Within HSE06 ΔSCF on r2SCAN+rVV10 geometries, a surface Ga atom (bonded to 3 O, and to Cl of the adsorbate; 1.1 Å below the adsorbate-free surface's top heavy atom) beside reacted SiCl4 (split into Cl3Si (on O and Zn) and Cl (on Ga)) on bare amorphous InGaZnO4 substrate (θ = 0.86 nm⁻²) (remark: its lab check passed, but had no case like this; one small patch, and a learned potential made the glass; its calibration, in a metal, may not carry over; other products may be lower) is found to have an EB(Ga 2p3/2) (adsorbate-free surface E_vac = 0, calibrated to one experimental line) of 1123.81 eV. A surface Ga atom (bonded to 3 N, and to Cl of the adsorbate; 0.1 Å below the adsorbate-free surface's top heavy atom; one of 3 alike) beside the adsorbed product of the step HfCl4 → HfCl3* + Cl* on clean (10-10)-oriented GaN surface (θ = 1.01 nm⁻²) was studied in HSE06 ΔSCF on r2SCAN+rVV10 geometries (remark: its lab check passed, but had no case like this; its calibration, in a metal, may not carry over; the product may have lower forms), where its EB(Ga 2p3/2) (adsorbate-free surface E_vac = 0, calibrated to one experimental line) equals 1121.94 eV. A Ga atom (in C2H6Ga; bonded to 2 C, and to As of the surface) of reacted GaMe3 (split into C2H6Ga (on As) and CH3 (on Ga)) on clean (110)-oriented GaAs surface (θ = 0.74 nm⁻²) was studied in r2SCAN ΔSCF on r2SCAN+rVV10 geometries (remark: its lab check passed, but had no case like this; its calibration, in a metal, may not carry over; other products may be lower), where its EB(Ga 2p3/2) (adsorbate-free surface E_vac = 0, calibrated to one experimental line) equals 1122.40 eV. Within HSE06 ΔSCF on r2SCAN+rVV10 geometries, a Ga atom (in C2H6GaO3; bonded to 2 C, and to 2 O of the surface) of the adsorbed product of the step O-GaMe2* + O3 → O-GaMe(CH2-OOOH)* (earlier: GaMe3 binds at O-H and loses Me as CH4) on α-cristobalite SiO2(101) with 4.9 single silanols per nm² (coverage 0.61 per nm²) (remark: its lab check passed, but had no case like this; its calibration, in a metal, may not carry over; the product may have lower forms) is found to have an EB(Ga 2p3/2) (adsorbate-free surface E_vac = 0, calibrated to one experimental line) of 1123.39 eV. Within HSE06 ΔSCF on r2SCAN+rVV10 geometries, a Ga atom (bonded to 3 C, and to O of the surface) of intact adsorbed GaEt3 on hydroxylated α-Al2O3(0001), with 15.3 bridging OH per nm² (coverage 0.73 per nm²) (remark: its lab check passed, but had no case like this; its calibration, in a metal, may not carry over) is found to have an EB(Ga 2p3/2) (adsorbate-free surface E_vac = 0, calibrated to one experimental line) of 1120.68 eV. A Ga atom (in C2H6Ga; bonded to 2 C, and to 3 Ir of the surface) of the adsorbed product of the step GaMe3 → GaMe2* + Me* on bare Ir(111) (coverage 0.98 per nm²) was studied in RPBE ΔSCF on r2SCAN+rVV10 geometries (remark: its lab check passed, but had no case like this; its calibration, in a metal, may not carry over; the product may have lower forms), where its binding energy of the Ga 2p3/2 photoemission line (zero at the Fermi level, calibrated using one measured line) equals 1115.91 eV. Within PBEsol ΔSCF on r2SCAN+rVV10 geometries, a surface Ga atom (bonded to 3 O, and to O of the adsorbate; 0.1 Å below the adsorbate-free surface's top heavy atom; Ga-O 1.81 to 1.87 Å, Ga-adsorbate O 1.87 Å) beside reacted acetic acid (split into C2H3O2 (on Ga) and H (on O)) on bare β-Ga2O3(010) (coverage 0.73 per nm²) (remark: its lab check passed, but had no case like this; the surface is metastable, as it has a lower form; its calibration, in a metal, may not carry over; other products may be lower) is found to have an EB(Ga 2p3/2) (adsorbate-free surface E_vac = 0, calibrated to one experimental line) of 1123.66 eV. Within HSE06 ΔSCF on r2SCAN+rVV10 geometries, bare GaSb(110) (remark: the substrate's Ga line converged slowly; its calibration, in a metal, may not carry over) is found to have a binding energy Eb of the 2p3/2 level of interior gallium approximately 5 Å deep (with respect to the vacuum level, aligned to one measured peak) of 1121.54 eV. A Ga atom (in CH3Ga; bonded to C, and to 3 Co of the surface) of reacted GaMe3 (split into CH3Ga (on Co) and 2 × CH3 (on Co)) on clean Co(0001) (θ = 1.19 nm⁻²) was studied in PBEsol ΔSCF on r2SCAN+rVV10 geometries (remark: its lab check passed, but had no case like this; its calibration, in a metal, may not carry over; other products may be lower), where its binding energy of the Ga 2p3/2 photoemission line (zero at the Fermi level, calibrated using one measured line) equals 1116.29 eV. A Ga atom (bonded to 3 F) of gaseous gallium trifluoride (GaF3) (free molecule) was studied in r2SCAN ΔSCF on r2SCAN+rVV10 geometries (remark: its lab check passed, but lacked some of these elements; its calibration, in a metal, may not carry over), where its Ga 2p3/2 core-electron binding energy (CEBE) relative to vacuum after calibration to a single measured line equals 1127.11 eV. A Ga atom (in Cl2Ga; bonded to 2 Cl, and to 2 Si of the surface) of reacted GaCl3 (split into Cl2Ga (on Ni and Si) and Cl (on Si)) on pristine NiSi(010) in the Pnma setting with b as the smallest lattice parameter (θ = 0.89 nm⁻²) was studied in PBEsol ΔSCF on r2SCAN+rVV10 geometries (remark: its lab check passed, but had no case like this; the thin slab distorts; the surface is metastable, as it has a lower form; its calibration, in a metal, may not carry over; other products may be lower), where its binding energy of the Ga 2p3/2 photoemission line (zero at the Fermi level, calibrated using one measured line) equals 1116.39 eV. A Ga atom (bonded to 3 C) of gaseous tris(tert-butyl)gallium (Ga(tBu)3) (free molecule) was studied in PBEsol ΔSCF on r2SCAN+rVV10 geometries (remark: its lab check passed, but lacked some of these elements; its calibration, in a metal, may not carry over), where its Ga 2p3/2 core-electron binding energy (CEBE) relative to vacuum after calibration to a single measured line equals 1122.38 eV. Within HSE06 ΔSCF on r2SCAN+rVV10 geometries, a Ga atom (bonded to 3 C, and to N of the surface) of intact adsorbed GaMe3 on clean (10-10)-oriented AlN surface (θ = 1.08 nm⁻²) (remark: its lab check passed, but had no case like this; partly dissociated, with a bond stretched by over 18%; its calibration, in a metal, may not carry over; at best metastable, as a reacted form is lower) is found to have an EB(Ga 2p3/2) (adsorbate-free surface E_vac = 0, calibrated to one experimental line) of 1121.89 eV. Within PBEsol ΔSCF on r2SCAN+rVV10 geometries, a Ga atom (in C4H10Ga; bonded to 2 C, and to 4 Mo of the surface) of reacted GaEt3 (split into C4H10Ga (on Mo) and C2H5 (on Mo)) on clean Mo(110) (θ = 0.89 nm⁻²) (remark: its lab check passed, but had no case like this; its calibration, in a metal, may not carry over; other products may be lower) is found to have a binding energy of the Ga 2p3/2 photoemission line (zero at the Fermi level, calibrated using one measured line) of 1116.00 eV. A Ga atom (in C2H6Ga; bonded to 2 C, and to 2 O of the surface) of reacted GaMe3 (split into C2H6Ga (on O) and CH3 (on Zn)) on hydroxylated wurtzite ZnO(0001), with 5.6 bridging OH per nm² (coverage 0.92 per nm²) was studied in HSE06 ΔSCF on r2SCAN+rVV10 geometries (remark: its lab check passed, but had no case like this; the slab has an unscreened polarization field; the slab's own field lowers the top's lines by roughly 0.2 eV against the substrate's; its calibration, in a metal, may not carry over; other products may be lower), where its EB(Ga 2p3/2) (adsorbate-free surface E_vac = 0, calibrated to one experimental line) equals 1120.40 eV. A Ga atom (in ClGa; bonded to Cl, and to 3 Cu of the surface) of reacted GaCl3 (split into ClGa (on Cu) and 2 × Cl (on Cu)) on bare Cu(111) (coverage 1.14 per nm²) was studied in r2SCAN ΔSCF on r2SCAN+rVV10 geometries (remark: its lab check passed, but had no case like this; its calibration, in a metal, may not carry over; other products may be lower), where its binding energy of the Ga 2p3/2 photoemission line (zero at the Fermi level, calibrated using one measured line) equals 1116.89 eV. A Ga atom (bonded to C) of gaseous methylgallium (GaMe) (free molecule) was studied in RPBE ΔSCF on r2SCAN+rVV10 geometries (remark: its lab check passed, but lacked some of these elements; its calibration, in a metal, may not carry over), where its Ga 2p3/2 core-electron binding energy (CEBE) relative to vacuum after calibration to a single measured line equals 1124.19 eV. Within r2SCAN ΔSCF on r2SCAN+rVV10 geometries, a Ga atom (in C2H6Ga; bonded to 2 C, and to 2 Si and 2 Ti of the surface) of reacted GaMe3 (split into C2H6Ga (on Si and Ti) and CH3 (on Si and Ti)) on clean (001)-oriented C54 TiSi2 surface (θ = 0.64 nm⁻²) (remark: its lab check passed, but had no case like this; the thin slab distorts; the surface is metastable, as it has a lower form; its calibration, in a metal, may not carry over; other products may be lower) is found to have a binding energy of the Ga 2p3/2 photoemission line (zero at the Fermi level, calibrated using one measured line) of 1116.70 eV. Within RPBE ΔSCF on r2SCAN+rVV10 geometries, a Ga atom (bonded to 3 Cl, and to Ni of the surface) of intact adsorbed GaCl3 on clean (110)-oriented NiAl surface (θ = 1.08 nm⁻²) (remark: its lab check passed, but had no case like this; its calibration, in a metal, may not carry over; at best metastable, as a reacted form is lower) is found to have a binding energy of the Ga 2p3/2 photoemission line (zero at the Fermi level, calibrated using one measured line) of 1117.05 eV. Within HSE06 ΔSCF on r2SCAN+rVV10 geometries, a Ga atom (bonded to 3 C, and to O of the surface) of intact adsorbed GaEt3 on Si(100)-(2×1), with one OH and one H on each dimer, and every OH on the same side of the row (coverage 0.85 per nm²) (remark: its lab check passed, but had no case like this; its calibration, in a metal, may not carry over) is found to have an EB(Ga 2p3/2) (adsorbate-free surface E_vac = 0, calibrated to one experimental line) of 1120.65 eV.